First-principles data

Ga8Te3Se4S (Pm, No. 6), V_Te^{×} (site 3 of 3), 32-atom cell; r2SCAN+D3(BJ); mean outward shift of the defect site's first shell of neighbours: -0.134 Å; largest shift of a host atom: 0.522 Å
ZnGa3Al12 (P4/mmm), neutral Al vacancy (site 4 of 5), 32-atom cell; DFT (r2SCAN); mean outward shift of the defect site's first shell of neighbours: -0.076 Å; largest shift of a host atom: 0.168 Å
Ni3ZnSi2 (P6/mmm, No. 191), V_Zn^{×}, 36-atom cell; DFT (r2SCAN); mean outward shift of the defect site's first shell of neighbours: 0.004 Å; largest shift of a host atom: 0.067 Å
Rh3NiB2 (C2/m, No. 12), V_Ni^{×}, 36-atom cell; DFT (r2SCAN); mean outward shift of the defect site's first shell of neighbours: 0.026 Å; largest shift of a host atom: 0.724 Å
Hf2GeAs3 (P-4m2, No. 115), V_As^{×} (8-fold site), 24-atom cell; DFT (r2SCAN); mean outward shift of the defect site's first shell of neighbours: -0.083 Å; largest shift of a host atom: 0.216 Å
Ca9In4N (P-1, No. 2), V_In^{×}, 28-atom cell; DFT (r2SCAN); mean outward shift of the defect site's first shell of neighbours: 0.045 Å; largest shift of a host atom: 0.164 Å
Ca2Zn3Ga4Al (P-4m2, No. 115), Zn_Ga^{×} (site 2 of 3), 40-atom cell; DFT (r2SCAN); mean outward shift of the defect site's first shell of neighbours: -0.022 Å; largest shift of a host atom: 0.043 Å
Rh8Pd (I4/mmm, No. 139), V_Rh^{×} (next to 1 Pd and 11 Rh), 27-atom cell; DFT (r2SCAN); mean outward shift of the defect site's first shell of neighbours: -0.049 Å; largest shift of a host atom: 0.069 Å
Ba2PdAu6Si (R-3m, No. 166), V_Ba^{×}, 30-atom cell; DFT (r2SCAN); mean outward shift of the defect site's first shell of neighbours: -0.014 Å; largest shift of a host atom: 0.290 Å
Mg5RhCu4 (P4/mmm, No. 123), Mg_Cu^{×} (14-fold site), 40-atom cell; DFT (r2SCAN); mean outward shift of the defect site's first shell of neighbours: 0.067 Å; largest shift of a host atom: 0.162 Å
disilicon carbide (I-4m2, No. 119), V_Si^{×} (next to 2 C), 54-atom cell; DFT (r2SCAN) (remark: doubtful: the result may have an error that comes from the set-up or the analysis); mean outward shift of the defect site's first shell of neighbours: 0.198 Å
HfSn3S7Se (Cm, No. 8), Se_Sn^{×} (next to 5 S and 1 Se), 24-atom cell; r2SCAN+D3(BJ); mean outward shift of the defect site's first shell of neighbours: -0.015 Å; largest shift of a host atom: 0.054 Å
TaMnIr2 (P4/mmm), neutral Ta-on-Mn antisite, 32-atom cell; DFT-PBEsol; mean outward shift of the defect site's first shell of neighbours: 0.060 Å; largest shift of a host atom: 0.154 Å
CaPtPdAl2 (P4/nmm, No. 129), Pt_Al^{×} (4-fold site), 30-atom cell; DFT (r2SCAN); mean outward shift of the defect site's first shell of neighbours: 0.134 Å; largest shift of a host atom: 0.136 Å
Ag4Al3 (R3, No. 146), Ag_Al^{×}, 28-atom cell; DFT (r2SCAN); mean outward shift of the defect site's first shell of neighbours: 0.019 Å; largest shift of a host atom: 0.091 Å
Mg3InAlO6 (R3m, No. 160), V_O^{×} (site 6 of 6), 33-atom cell; DFT (r2SCAN); mean outward shift of the defect site's first shell of neighbours: -0.049 Å; largest shift of a host atom: 0.067 Å
SnGeSi12 (R3m, No. 160), V_Si^{×} (site 8 of 12), 56-atom cell; DFT (r2SCAN); mean outward shift of the defect site's first shell of neighbours: -0.146 Å; largest shift of a host atom: 0.437 Å
MoFeRhNi (I-4m2), neutral Fe-on-Ni antisite, 36-atom cell; DFT (r2SCAN) (remark: doubtful); mean outward shift of the defect site's first shell of neighbours: 0.008 Å; largest shift of a host atom: 0.013 Å
Cd4HgZn3Se8 (Cm), neutral Cd vacancy (site 4 of 4), 32-atom cell; DFT (r2SCAN); mean outward shift of the defect site's first shell of neighbours: -0.191 Å; largest shift of a host atom: 0.217 Å
HfZrPd4In2 (P-6m2, No. 187), V_Zr^{×}, 32-atom cell; DFT (r2SCAN); mean outward shift of the defect site's first shell of neighbours: 0.061 Å; largest shift of a host atom: 0.136 Å
Y4Sn3 (I-43d), neutral Y vacancy, 28-atom cell; DFT (r2SCAN); mean outward shift of the defect site's first shell of neighbours: -0.055 Å; largest shift of a host atom: 0.341 Å
PbCdSn2S4 (Pm), neutral S vacancy (next to 4 Pb and 2 Sn), 32-atom cell; r2SCAN+rVV10; mean outward shift of the defect site's first shell of neighbours: -0.099 Å; largest shift of a host atom: 0.361 Å
Pb2CdSnS4 (Pmm2, No. 25), Sn_Pb^{×} (site 2 of 2), 32-atom cell; DFT (r2SCAN); mean outward shift of the defect site's first shell of neighbours: -0.026 Å; largest shift of a host atom: 0.107 Å
Pt4PdS8 (R-3m, No. 166), V_Pt^{×} (site 2 of 2), 26-atom cell; DFT (r2SCAN); mean outward shift of the defect site's first shell of neighbours: 0.165 Å; largest shift of a host atom: 1.917 Å
Ti3WAl2 (P4/mmm, No. 123), Ti_W^{×}, 24-atom cell; DFT (r2SCAN); mean outward shift of the defect site's first shell of neighbours: 0.021 Å; largest shift of a host atom: 0.046 Å
CeMnSi (P4/nmm, No. 129), Mn_Si^{×}, 24-atom cell; DFT-PBEsol; mean outward shift of the defect site's first shell of neighbours: -0.099 Å; largest shift of a host atom: 0.127 Å
NbWS3Te (Pm), neutral Nb-on-W antisite, 36-atom cell; r2SCAN+D3(BJ); mean outward shift of the defect site's first shell of neighbours: 0.046 Å; largest shift of a host atom: 0.072 Å
Ge2SiC (Pm, No. 6), V_Ge^{×} (site 2 of 6), 24-atom cell; DFT (r2SCAN); mean outward shift of the defect site's first shell of neighbours: -0.216 Å; largest shift of a host atom: 0.349 Å
Cd2SSe (I41/amd), neutral Se vacancy, 32-atom cell; DFT (r2SCAN); mean outward shift of the defect site's first shell of neighbours: 0.069 Å; largest shift of a host atom: 0.154 Å
YCuAl (P-62m, No. 189), V_Cu^{×} (next to 6 Al and 3 Y), 27-atom cell; DFT (r2SCAN); mean outward shift of the defect site's first shell of neighbours: -0.008 Å; largest shift of a host atom: 0.058 Å
Mg3S2Se (Cc, No. 9), V_S^{×} (site 1 of 2), 72-atom cell; DFT (r2SCAN); mean outward shift of the defect site's first shell of neighbours: -0.214 Å; largest shift of a host atom: 0.231 Å
La2Y4Sn3O2 (I4/mmm, No. 139), Y_Sn^{×} (8-fold site), 33-atom cell; DFT (r2SCAN); mean outward shift of the defect site's first shell of neighbours: 0.102 Å; largest shift of a host atom: 0.166 Å